compound, case, theory, remark, isotropic ²⁷Al HFCC [MHz], axial part b of the aluminum-27 hyperfine interaction (A∥ = A_iso + 2b) [MHz]
2H-AlN, "Ge(Al)–Ge(Al) complex, charge -1, spin 1/2, about Cs symmetry, nucleus: Al with 4 N at 1.85 to 1.89 Å, 5.0 Å from the atom with the most spin", HSE06, this charge is never the stable one; the isotropic part lacks core polarization, 13.4, 0.73